Simulation summary

At the DFT-r2SCAN level, Mo5Si3 (I4/mcm) (W5Si3-type phase, stretched in the [110] direction under uniaxial stress conditions) (remark: past the first instability in r2SCAN) shows a lateral strain in the [001] direction at 12.5% elongation of -2.9 %, a lateral strain in the [001] direction at 15% elongation of -3.5 %, a lateral strain in the [001] direction at 17.5% elongation of -4.0 %, a lateral strain in the [001] direction at 20% elongation of -4.5 % and a lateral strain in the [001] direction at 22.5% elongation of -4.8 %.
According to DFT-r2SCAN, an ordered substitutional alloy with Zn occupying 1/16 of the Ru sites in Ru (P63/mmc) (neutral Ru15Zn supercell, space group P-6m2, uniaxial tension along [0001], all other stress components relaxed) (remark: run without spin, though a magnetic state lies lower at the highest stress) has a lateral strain in the [2-1-10] direction at 15% elongation of -2.9 % and a lateral strain in the [2-1-10] direction at 17.5% elongation of -3.3 %.
According to DFT-r2SCAN, WC (P-6m2) (WC-type structure, under a constant hydrostatic tension of 2 GPa, in tension along [0001], other stresses relaxed, stress and strain counted from the hydrostatic state) (remark: past the first instability in r2SCAN) has a lateral strain in the [2-1-10] direction at 27.5% elongation of -3.8 %, a lateral strain in the [2-1-10] direction at 30% elongation of -4.2 %, a lateral strain in the [2-1-10] direction at 32.5% elongation of -4.6 % and a lateral strain in the [2-1-10] direction at 35% elongation of -5.0 %.
According to DFT-r2SCAN, AlAs (F-43m) (compression ∥ [100], all other σij = 0) has a strain perpendicular to both the compression axis and [010] at 24% axial shortening of 9.5 %, a strain perpendicular to both the compression axis and [010] at 26% axial shortening of 10.3 %, a strain perpendicular to both the compression axis and [010] at 28% axial shortening of 11.2 % and a strain perpendicular to both the compression axis and [010] at 30% axial shortening of 12.1 %.